crystal	space group	functional	mean distance from the Br site to its first shell of neighbours [Å]
C$_{2}$Br$_{4}$S$_{2}$	P2$_{1}$/c	rVV10	2.009
OsCs$_{2}$O$_{2}$Br$_{4}$	C2/m	DFT-r2SCAN	2.566
LaRb$_{3}$Br$_{6}$	C2/m	DFT-r2SCAN	2.944
RbVBr6	C2/m	DFT-PBEsol	2.424